Calculated properties

Formula	Space group	System	measured	Functional	Remark	Result
Ag2BeGeSe4	I-4, #82	bromine incorporated on the selenium sublattice (Br_{Se}), 1/16 substitution	-	DFT (PBEsol)	-	ΔE_sub 0.31 eV
BiSeI	P2_1/m, #11	sheet, 3-layer	bulk BiSeI (SbSI type, Pnma): band gap 1.32 eV	HSE12	-	calculated E_g 2.20 eV
Mg3RhPt2	P-3m1	(10-10) surface, 3.8 Å film	-	HSE06 hybrid DFT	-	WF 3.45 eV
CdTlKSiS4	I222, #23	-	-	r2SCAN meta-GGA	-	hole conductivity effective mass (directional harmonic mean) 1.409 m0
Al3Cu2	P-3m1, #164	tantalum incorporated on the aluminum sublattice (Ta_{Al}) (6-fold site), 1/27 substitution	-	optB86b-vdW	-	electronic DOS in a window of about ±0.4 eV centered on the Fermi energy 0.339 states/eV per atom
Ce2Cu2In	P4/mbm	-	-	OFR2	doubtful: the average over energy may be far from the value at the Fermi level itself, and can even change the other way	electronic DOS in a window of about ±0.4 eV centered on the Fermi energy 3.984 states/eV per atom
Rb2Li4Ac2BiSb3	Cm	-	-	SevenNet-l3i5 (machine-learned potential)	-	atomic volume 33.5 Å³/atom
CuSr2P2O8 (001) surface	C2/m, #12	t_film = 6.3 Å	-	HSE06 hybrid DFT	not the ground state	mean nearest-neighbor separation 1.704 Å; film thickness t from the outermost nuclear positions 4.479 Å; shortest nearest-neighbor distance 1.503 Å
InB3P2As2	Amm2, #38	-	-	r2SCAN meta-GGA	-	E_f 0.12 eV per atom
MoW3S4Se2Te2	P3m1, #156	neutral molybdenum on the selenium site (Mo_{Se}) (site 2 of 2), 36 atoms per supercell	-	r2SCAN meta-GGA	doubtful: the moment doesn't fit the electron count, so bands are partly filled on this k-mesh	net spin magnetisation per cell 1.695 μ_B; largest on-site spin moment 1.522 μ_B
AlZnPdBa	R3m, #160	-	-	DFT (PBEsol)	-	B_0 54 GPa
Sc3SiTe2	C2/m, #12	germanium incorporated on the silicon sublattice (Ge_{Si}), 1/6 substitution	-	DFT (PBEsol)	-	electronic DOS in a window of about ±0.4 eV centered on the Fermi energy 0.396 states/eV per atom